Computed values

crystal & symmetry & method & remark & formation energy [eV/atom] \\
\hline
RuMo2W3 & P4/mmm, No. 123 & LDA & doubtful: it includes the strain energy of another functional's geometry & 0.12 \\